Simulation summary

Within r²SCAN+rVV10, the reaction HCl(g) → HCl(surface, split or whole) on Ge(100)-(2×1) slab with one H per dimer atom, after 1.6 HCl molecules per nm² are adsorbed (1.28 nm² supercell) (remark: this method missed its lab check on metals; a rebuilt layer, which a real surface needn't reach) is found to have a mean reaction energy (from zero up to this coverage) of -0.70 eV and a mean reaction energy (from 0.8 per nm² up to this coverage) of -0.71 eV.
Within rev-vdW-DF2//r²SCAN+rVV10, the reaction HCl(g) → Cl(surface) + 1/2 H2(g) on Cl adsorbed on clean ZrN(100), coverage 19.1 nm⁻² (0.84 nm² supercell) (remark: not checked against measurements; a rebuilt layer, which a real surface needn't reach; its electronic state is in doubt; the slab may be too thin) is found to have a mean reaction energy (from zero up to this coverage) of -1.26 eV.
Within RPBE//r²SCAN+rVV10, the reaction O(g) → O(surface) on initially clean Rh(111) after adsorption of 16.1 O atoms per nm² (0.75 nm² supercell) (remark: r2SCAN+rVV10 missed its lab check; r2SCAN+rVV10's magnetism here may be an artefact) is found to have a mean reaction energy (from zero up to this coverage) of -3.67 eV.
The reaction O(surface) + H2S(g) → S(surface) + H2O(g) on rearranged form of bare monoclinic ZrO2(001), after replacing 2.8 O per nm² by S (1.07 nm² cell) was studied in rev-vdW-DF2//r²SCAN+rVV10 (remark: not checked against measurements), where its mean reaction energy (from zero up to this coverage) equals -0.20 eV and its mean reaction energy (from 0.9 per nm² up to this coverage) equals -0.16 eV.
Within r²SCAN+rVV10, the reaction H(surface) + 1/2 Cl2(g) → Cl(surface) + 1/2 H2(g) on diamond(111), with one H on each top C atom, after replacing 13.7 H per nm² by Cl (0.88 nm² supercell) (remark: this method missed its lab check on metals; this coverage is unstable against its neighbours, or a lower structure was missed) is found to have a mean reaction energy (from zero up to this coverage) of 1.15 eV.
Within r²SCAN+rVV10, the reaction F(g) → F(surface) on F adsorbed on clean HfN(100), coverage 29.4 nm⁻² (0.81 nm² supercell) (remark: not checked against measurements; a rebuilt layer, which a real surface needn't reach; the slab may be too thin) is found to have a mean reaction energy (from zero up to this coverage) of -5.41 eV.
Within HSE06//r²SCAN+rVV10, the reaction HF(g) → HF(surface, split or whole) on H-terminated 4H-SiC(000-1) (one H per top C atom) after adsorption of 6.1 HF per nm² (0.98 nm² supercell) (remark: r2SCAN+rVV10 missed its lab check on metals; a rebuilt layer, which a real surface needn't reach; on the hexagonally stacked one of this polytype's two terraces) is found to have a mean reaction energy (from zero up to this coverage) of -1.05 eV and a mean reaction energy (from 4.1 per nm² up to this coverage) of -1.21 eV.
Within rev-vdW-DF2//r²SCAN+rVV10, the reaction 1/2 Br2(g) → Br(surface) on initially bare W(110), after adsorbing 14.2 Br per nm² (0.85 nm² cell) (remark: r2SCAN+rVV10 missed its lab check; a rebuilt layer, which a real surface needn't reach) is found to have a mean reaction energy (from zero up to this coverage) of -1.47 eV and a mean reaction energy (from 10.6 per nm² up to this coverage) of -0.03 eV.